DFT results

* film of ScSb(100) [Fm$\bar{3}$m] on BaZnO$_{2}$(01$\bar{1}$2) [P3$_{1}$21]: r2SCAN+rVV10 (remark: this method failed a lab check: work of separation) work of separation 1.69 J m-2
* CuPd(110) on TiN(001) (rock salt structure): r2SCAN+rVV10 work of separation 2.46 J m-2, work of adhesion W$_{ad}$ (at most 2γ_metal) 2.46 J m-2, Young contact angle θ$_{Y}$ 74.9 degrees, interlayer distance at the interface 2.23 Å
* film of CoSi$_{2}$(110) [Fm$\bar{3}$m] on Ru(10$\bar{1}$1) [P6$_{3}$/mmc], fit 3: r2SCAN+rVV10 work of separation 4.85 J m-2, shortest nearest-neighbor distance across the interface 2.35 Å, work function difference (CoSi$_{2}$ minus Ru) 0.0218 eV
* junction between Al$_{0.0625}$Ga$_{0.9375}$As$_{0.875}$Sb$_{0.125}$ and InAs grown on InP(110): HSE06 + spin-orbit coupling CBO (InAs − Al$_{0.0625}$Ga$_{0.9375}$As$_{0.875}$Sb$_{0.125}$) -0.150 eV, calculated band gap of Al$_{0.0625}$Ga$_{0.9375}$As$_{0.875}$Sb$_{0.125}$ 0.518 eV, calculated band gap of InAs 0.375 eV
* CdSe(0001)–Ru$_{2}$Si interface: r2SCAN with HSE06 band edges (remark: this method failed a lab check: a barrier's change between two contacts on one III–V crystal; this method failed a lab check: a barrier's change between two nitrides or other such compounds on Si or Ge) electron barrier height -0.371 eV, hole barrier height 1.79 eV
* Ba$_{2}$MgWO$_{6}$(100) [Fm$\bar{3}$m]/LaYO$_{3}$(100) [Pnma] heterostructure: r2SCAN+rVV10 with HSE06 band edges VBO (Ba$_{2}$MgWO$_{6}$ − LaYO$_{3}$) -0.319 eV, CBO (Ba$_{2}$MgWO$_{6}$ − LaYO$_{3}$) -2.39 eV
* Rh on Ge(111): r2SCAN with HSE06 band edges electron barrier height 0.665 eV, hole barrier height -0.0121 eV; vs expt.: Rh on Ge: Schottky barrier for electrons 0.4 eV (300 K, n-type; average where reported values spread)
* Fm-3m GeTe(110) on Pnma LaYO3(100): r2SCAN+rVV10 with HSE06 band edges VBO (GeTe − LaYO$_{3}$) 3.74 eV, CBO (GeTe − LaYO$_{3}$) -2.33 eV
* film of CrGeTe$_{3}$(0001) [R$\bar{3}$] on MoSe$_{2}$(0001) [P6$_{3}$/mmc]: r2SCAN+rVV10 work of separation 0.307 J m-2, shortest nearest-neighbor distance across the interface 3.79 Å, interfacial dipole energy -0.0835 eV
* SiC(110) [F$\bar{4}$3m]/Y$_{3}$Al$_{5}$O$_{12}$(110) [Ia$\bar{3}$d] heterostructure: r2SCAN+rVV10 with HSE06 band edges VBO (SiC − Y$_{3}$Al$_{5}$O$_{12}$) 1.75 eV, CBO (SiC − Y$_{3}$Al$_{5}$O$_{12}$) -2.27 eV
* Ge$_{3}$N$_{4}$(10$\bar{1}$0) [P31c] with a Sn(100) [I4$_{1}$/amd] overlayer: r2SCAN+rVV10 with HSE06 band edges (remark: this method failed a lab check: a barrier's change between two metals on one substrate) electron barrier height 2.22 eV, hole barrier height 1.61 eV
* film of LaCu$_{2}$(10$\bar{1}$1) [P6/mmm] on Sc$_{3}$InN(100) [Pm$\bar{3}$m], fit 2: r2SCAN+rVV10 work of separation 2.02 J m-2, shortest nearest-neighbor distance across the interface 2.08 Å, work function difference (LaCu$_{2}$ minus Sc$_{3}$InN) -0.297 eV